DFT results

Within HSE06 on r2SCAN geometries, an O atom (bonded to 3 In and 1 Ga at 2.00 to 2.40 Å) in a-InGaO (In:Ga = 1:1) (melt-quench model no. 2, without defects) (remark: such values missed their lab check; a learned potential made the glass) is found to have an oxygen-17 quadrupolar coupling C_Q of 3.22 MHz.